Computed values

At the HSE06 hybrid DFT level, triclinic Li11Ta3O12F2 (space group P1, #1) shows a computed E_g^dir of 5.78 eV.